{"compound": "monoclinic Nb₂PdTe₄Se₂", "space_group": "Cm", "method": "HISS", "calculated band gap E_g [eV]": 0.00}
{"compound": "MoGeSi", "space_group": "P4/mmm", "system": "(110) surface, 6.9 Å film", "method": "HSE06", "N(E) within ~0.2 eV of E_F [states/eV per atom]": 0.453}
{"compound": "monoclinic Be₂CdS₃", "space_group": "Cc", "method": "MS0", "remark": "doubtful: it includes the strain energy of another functional's geometry", "formation energy [eV/atom]": -0.99}
{"compound": "Ti5NbIr6", "space_group": "Immm", "system": "(001) surface, 12.2 Å film", "method": "r²SCAN", "mean nearest-neighbour (NN) spacing [Å]": 2.613, "slab thickness between the outermost nuclei [Å]": 10.62, "shortest interatomic distance d_min [Å]": 2.496}
{"compound": "monoclinic Sn₂CdMg₃O₈", "space_group": "C2/m", "system": "neutral Va_{O} defect (next to 1 Cd, 1 Mg and 2 Sn), 28-atom simulation cell, with respect to the elemental phases", "method": "LDA", "remark": "doubtful: it includes the strain energy of another functional's geometry", "formation enthalpy [eV]": 4.74}
{"compound": "hexagonal Ni₃La₂Ge", "space_group": "P-6m2", "method": "GGA-PBEsol", "compression modulus [GPa]": 97}
{"compound": "Ga2Al3As5", "space_group": "C2", "system": "neutral Al vacancy (site 2 of 2), 40-atom cell", "method": "r2SCAN+D3(BJ)-ATM", "net spin magnetic moment per cell [μB]": 3, "largest local spin magnetic moment μ_spin [μB]": 0.315}
{"compound": "InAl2B2As5", "space_group": "Cm", "method": "HSE06", "lattice parameter a [Å]": 20.15, "unit cell dimension b [Å]": 3.774, "unit-cell edge length c [Å]": 5.373, "density [g/cm^3]": 4.763, "mean nearest-neighbour (NN) spacing [Å]": 2.235, "β angle of the conventional unit cell [deg]": 105.3}
{"compound": "orthorhombic Cd₄Se₃Te", "space_group": "Amm2", "system": "S_{Te} defect, sublattice concentration 1/4", "method": "HSE06", "calculated widest band gap in the vicinity of the Fermi level [eV]": 1.262, "calculated E_LUMO − E_HOMO [eV]": 1.262}
{"compound": "orthorhombic CuCoCa₂N₂", "space_group": "Pmmm", "system": "neutral Va_{Co} defect, 24-atom simulation cell, with respect to the elemental phases", "method": "r²SCAN", "remark": "doubtful", "formation enthalpy [eV]": 1.52}
{"compound": "IrAsTe", "space_group": "Pca21", "system": "(010) surface, 18.5 Å film", "method": "TASK", "calculated minimum vertical band gap [eV]": 1.125}
{"compound": "orthorhombic In₂Ag₃Au₈(110) surface", "space_group": "Cmmm", "system": "film thickness 21.0 Å", "method": "HSE06", "remark": "doubtful: it includes the strain energy of another functional's geometry", "surface energy σ [J/m2]": 0.73}
{"compound": "orthorhombic AlGa₂N₂P", "space_group": "Imm2", "system": "neutral P_{N} defect, supercell of 30 atoms", "method": "HSE06", "average outward relaxation of the first-neighbor shell around the defect [Å]": 0.281, "maximum change in position of a host atom [Å]": 0.345}
{"compound": "tetragonal CoIrSc₂", "space_group": "P4/mmm", "system": "Mg_{Sc} defect, sublattice concentration 1/16", "method": "PBEsol+DMFT", "largest lasting magnetic moment of any d shell in the paramagnetic regime [μB]": 0.275, "highest instantaneous on-site magnetic moment of the d electrons [μB]": 1.458}
{"compound": "rhombohedral Cd₆MgSeTe₆", "space_group": "R3m", "system": "Sb_{Se} defect, sublattice concentration 1/4", "method": "r2SCAN+rVV10", "net spin magnetic moment per cell [μB]": 1, "largest local spin magnetic moment μ_spin [μB]": 0.302}
{"compound": "rhombohedral TlSmSe₂", "space_group": "R-3m", "method": "GGA-PBEsol", "N(E) within ~0.4 eV of E_F [states/eV per atom]": 1.964, "spin polarization near the Fermi level [%]": 91.05, "largest local spin magnetic moment μ_spin [μB]": 5.234}
{"compound": "tetragonal Pd₅YMgAsP", "space_group": "P4mm", "method": "LAK", "formation energy [eV/atom]": -0.73}
{"compound": "tetragonal AlCuRh₂", "space_group": "P4/mmm", "method": "r²SCAN", "N(E) within ~0.4 eV of E_F [states/eV per atom]": 0.808}
{"compound": "rhombohedral Ni₂Co₄Fe(11-20) surface", "space_group": "R3m", "system": "film thickness 4.9 Å", "method": "GGA-PBEsol", "E_vac − E_F [eV]": 4.46}
{"compound": "tetragonal Al₃CuRu(110) surface", "space_group": "I4mm", "system": "film thickness 8.8 Å", "method": "GGA-PBEsol", "E_vac − E_F [eV]": 4.52}
{"compound": "orthorhombic V₅Ge(100) surface", "space_group": "Cmmm", "system": "film thickness 4.1 Å", "method": "r2SCAN+D3(BJ)-ATM+SOC", "surface energy σ [J/m2]": 2.70}
{"compound": "CaScSe2", "space_group": "P4/mmm", "system": "(110) surface, 8.4 Å film", "method": "HSE06", "calculated band gap E_g [eV]": 0.00}
{"compound": "triclinic Zr₂Hf₂N₃", "space_group": "P-1", "system": "neutral Va_{N} defect (next to 2 Hf and 4 Zr), 28-atom simulation cell, with respect to the elemental phases", "method": "r²SCAN", "formation enthalpy [eV]": 3.87}
{"compound": "orthorhombic Ti₃Ta₂C₅(010) surface", "space_group": "Immm", "system": "film thickness 4.4 Å", "method": "HSE06", "calculated band gap E_g [eV]": 0.00}
{"compound": "Ir2InO6", "space_group": "P-31m", "system": "neutral O vacancy, 27-atom cell", "method": "GGA-PBEsol", "N(E) within ~0.4 eV of E_F [states/eV per atom]": 0.550, "net spin magnetic moment per cell [μB]": 0.000, "largest local spin magnetic moment μ_spin [μB]": 0.000}
{"compound": "Rh2Si", "space_group": "Pnma", "system": "(100) surface, 10.7 Å film", "method": "GGA-PBEsol", "N(E) within ~0.2 eV of E_F [states/eV per atom]": 0.807}
{"compound": "hexagonal VKSe₂(11-20) surface", "space_group": "P6₃/mmc", "system": "film thickness 3.5 Å", "method": "PBEsol+SOC", "remark": "doubtful: it includes the strain energy of another functional's geometry", "surface energy σ [J/m2]": 0.47}
{"compound": "alpha-TeVO4", "space_group": "P21/c", "system": "(001) surface, 18.1 Å film", "method": "r²SCAN", "EA [eV]": 4.45}
{"compound": "orthorhombic Ir₂LaGeP", "space_group": "Cmme", "system": "Si_{Ge} defect, sublattice concentration 1/6", "method": "GGA-PBEsol", "substitution energy [eV]": -0.53}
{"compound": "cubic strontium ferrate(IV)", "system": "Mo_{Sr} defect, sublattice concentration 1/7", "method": "GGA-PBEsol", "N(E) within ~0.4 eV of E_F [states/eV per atom]": 0.374, "spin polarization near the Fermi level [%]": -44.72, "net spin magnetic moment per cell [μB]": 21.14, "largest local spin magnetic moment μ_spin [μB]": 2.676}
{"compound": "monoclinic Al₃Cu₇(100) surface", "space_group": "C2/m", "system": "film thickness 6.4 Å", "method": "SevenNet-l3i5 (machine-learned potential)", "surface energy σ [J/m2]": 1.63}
{"compound": "monoclinic Ti₂Se₃(010) surface", "space_group": "P2₁/m", "system": "film thickness 7.0 Å", "method": "GGA-PBEsol", "calculated band gap E_g [eV]": 0.00}